Simulation summary

When TiTaC2 [R-3m, rhombohedral] is calculated with r2SCAN+SOC, the density of states within about 0.4 eV of the Fermi energy is 0.266 states/eV per atom.